DFT results

When Li2LuBiTe4 [P2/m, #10] is calculated with AM05, the calculated band-gap energy is 1.29 eV. We ran r2SCANh on ordered Sn0.5Ge0.5Se2 [C2, #5] (-3% uniaxial strain along [100], other dimensions held) and found that its calculated band-gap energy is 2.41 eV.